(10-10)-oriented Ti2TlC MAX phase surface
functional: r²SCAN
WF: 3.99 eV

palladium tin selenide (Pd2SnSe3) (P-3m1, #164), (01-12)-oriented surface
functional: r²SCAN
WF: 5.12 eV